{"compound": "Sb2S(0001) surface", "space_group": "P-3m1, trigonal", "system": "terminated by Sb over Sb and S", "method": "r2SCAN+rVV10", "E_vac − EF [eV]": 4.7}
{"compound": "3R-AgAlO2", "system": "Va(O)[0] center, O-rich", "method": "r²SCAN", "defect formation enthalpy ΔHf [eV]": 5.0}
{"compound": "Mg3NF3(210) surface", "space_group": "Pm-3m, cubic", "system": "terminated by MgF2 over Mg2NF, from the bulk band edges", "method": "r²SCAN", "ionization energy [eV]": 5.9}
{"compound": "α-LaB3O6", "system": "Be(B) center, site 4e at 0 0.78 0.25, in the growth that favours it most", "method": "r2SCAN with HSE06 band edges", "remark": "further charges may be stable", "defect formation energy with EF halfway between the VBM and CBM [eV]": -1.04}
{"compound": "MgInAlTe4", "space_group": "I-4, tetragonal", "system": "Va(Mg) center", "method": "r2SCAN+rVV10 with HSE06 band edges", "remark": "further charges may be stable", "emission linewidth at 300 K for electron capture by the -1 charge state [eV]": 0.31}
{"compound": "Cu2AlBSe4(101) surface", "space_group": "I-4, tetragonal", "system": "terminated by Se over B, Se and Al, from the bulk band edges", "method": "HSE", "electron affinity [eV]": 3.3}
{"compound": "Co2B", "space_group": "I4/mcm, tetragonal", "system": "Va(Co)[0] center, Co-rich", "method": "r²SCAN", "unrelaxed E_form [eV]": 1.99, "Δμ_tot [μB]": -2}
{"compound": "ordered CdGeAs1.5P0.5(11-1) surface", "space_group": "C2, monoclinic", "system": "terminated by CdAs over Ge, from the bulk band edges", "method": "r2SCAN+rVV10", "electron affinity [eV]": 4.6}
{"compound": "Ba3Al4O9", "space_group": "P-1, triclinic", "system": "Va(Al) center, site 2i at 0.41 0.18 0.81", "method": "r2SCAN with HSE06 band edges", "remark": "further charges may be stable", "(-2/-1) charge transition level above the VBM [eV]": 2.40, "(-2/-1) charge transition level below the CBM [eV]": 3.02, "(-3/-2) charge transition level above the VBM [eV]": 2.46, "(-3/-2) charge transition level below the CBM [eV]": 2.96}
{"compound": "Rb2AgCl3(001) surface", "space_group": "Pnma, orthorhombic", "system": "terminated by Ag over Cl, from the bulk band edges", "method": "r2SCAN+rVV10", "electron affinity [eV]": 2.9}
{"compound": "B2 CoGa(100) surface", "space_group": "Pm-3m, cubic", "system": "terminated by half a layer of Ga over Co", "method": "r²SCAN", "Δz of surface Ga (positive away from the slab center) [angstrom]": -0.16}
{"compound": "Be2GeSiP4", "space_group": "I-4", "system": "Sm on Ge's site", "method": "r2SCAN with HSE06 band edges", "N_unpaired (excluding 4f, q = 0)": 1, "N_unpaired (excluding 4f, q = -1)": 0.00}